Y6As2P3Bi (C2, No. 5) was studied in PET-OMAD-S (machine-learned potential), where its volume per atom equals 23.9 A^3/atom.

RhPt3 (I4/mmm, No. 139) was studied in DFT-PBEsol, where its volume per atom equals 14.6 A^3/atom.